Simulation summary

[optB88-vdW+U] Se1 Te7 Zn8 [Pmm2]: average electron effective mass = 0.09 m_0